Hf2 Te8 Ti1 Zr1 in #12; N12; density of states within about 0.4 eV of the Fermi level 0.403 states/eV per atom
Au3 Cu2 Zr3 in #189, Nb atom occupying a Zr lattice site (Nb<sub>Zr</sub>), site fraction 1/9; r2SCAN+SOC; density of states within about 0.4 eV of the Fermi level 0.784 states/eV per atom
BaMgAu in P-6m2; DFT-r2SCAN; density of states within about 0.4 eV of the Fermi level 0.733 states/eV per atom
Mg6InAl in P4/mmm; DFT-HSE06; density of states within about 0.4 eV of the Fermi level 0.367 states/eV per atom
Mg2Pd3Sb in P-3m1; DFT-r2SCAN; density of states within about 0.4 eV of the Fermi level 0.347 states/eV per atom
Ca6 O8 Ru1 in #139, neutral interstitial H atom (H<sub>i</sub>), 30-atom supercell; DFT (LDA) (remark: doubtful: the average over energy may be far from the value at the Fermi level itself, and can even change the other way); density of states within about 0.4 eV of the Fermi level 0.288 states/eV per atom; spin polarisation near the Fermi level -67.75 %
ordered Sr<sub>0.25</sub>Ca<sub>0.75</sub>Mg in #123; DFT-PBEsol; density of states within about 0.4 eV of the Fermi level 0.861 states/eV per atom
N4 Ta1 Zr3 in #166, neutral Zr antisite on the Ta site (Zr<sub>Ta</sub>), 32-atom supercell; DFT-r2SCAN; density of states within about 0.4 eV of the Fermi level 0.330 states/eV per atom